DFT results

Q: What does DFT-PBE give for orthorhombic CoFeB in Pbcm?
A: The longest distance from B to its first shell of neighbours is 2.180 Å.

Task: estimate the rVV10 result for orthorhombic Ga2B2N3As in Pmm2 (P = 1 GPa).
Answer: longest distance from B to its first shell of neighbours 1.696 Å and change in volume -3.407 %

Q: What does r2SCAN+D3(BJ) give for orthorhombic AlBN2 in Pmm2 (P = 3 GPa)?
A: The longest distance from B to its first shell of neighbours is 1.543 Å and the change in volume is -7.225 %.

Q: What does DFT-PBE give for Fe3CoB4 in Imm2 (-0.5% uniaxial strain along [100])?
A: The longest distance from B to its first shell of neighbours is 1.803 Å and the mean transverse strain is 0.148 %.

Q: What does DFT-r2SCAN give for orthorhombic Os2ThB2 in Fddd (+0.5% equibiaxial strain in (010))?
A: The longest distance from B to its first shell of neighbours is 2.169 Å and the strain normal to the (010) plane is -0.377 %.

Task: estimate the DFT-PBE result for AlMn2B2 MAB phase (uniaxial strain ε = +2.4% along [100]).
Answer: longest distance from B to its first shell of neighbours 1.759 Å and mean transverse strain -0.672 %

Task: estimate the DFT-PBE result for monoclinic AlB2N3 in Cm (uniaxial strain ε = +1% along [001]).
Answer: longest distance from B to its first shell of neighbours 1.491 Å and mean transverse strain -0.369 %

Task: estimate the DFT-PBE result for AlBP2 in Pm (+1% uniaxial strain along [001]).
Answer: longest distance from B to its first shell of neighbours 2.215 Å and mean transverse strain -0.183 %

Q: What does DFT-PBEsol give for orthorhombic MnTaB2 in Amm2 (+1.5% equibiaxial strain in (010))?
A: The longest distance from B to its first shell of neighbours is 1.816 Å and the strain normal to the (010) plane is -1.109 %.

Q: What does DFT-PBEsol give for orthorhombic CuLiB2C2 in Imm2 (uniaxial strain ε = -0.8% along [001])?
A: The longest distance from B to its first shell of neighbours is 1.592 Å and the mean transverse strain is 0.227 %.

Task: estimate the DFT-PBE result for alpha-BiB3O6 in C2.
Answer: longest distance from B to its first shell of neighbours 1.506 Å

Task: estimate the DFT-PBEsol result for B3N2P in Cm (+1.2% uniaxial strain along [010]).
Answer: longest distance from B to its first shell of neighbours 1.679 Å and mean transverse strain -0.137 %